Simulation summary

We ran r2SCAN+rVV10 on initially clean Rh(111) after adsorption of 5.4 H atoms per nm² (0.75 nm² cell) (remark: from a provisional projection; its electronic state is in doubt; r2SCAN+rVV10's magnetism here may be an artefact) and found that its mean H–Rh pair ICOHP at the fcc adsorption site (added H coordinated by 3 Rh) is -1.64 eV and its ICOBI_avg(H–Rh) for fcc-hollow H adatoms each bound to 3 Rh is 0.24.